We ran HSE06-D3(BJ)//r²SCAN+rVV10 on the reaction O-H* + VCp2 → O-V(C5H5)* + CpH (first ligand exchange) on α-cristobalite SiO2(101) with 4.9 single silanols per nm² (1.63 nm² cell) (remark: not checked against measurements) and found that its ΔE_ads before reaction (negative if bound) is -0.82 eV and its overall reaction energy at the best site found, separated reactants to separated products is 0.36 eV.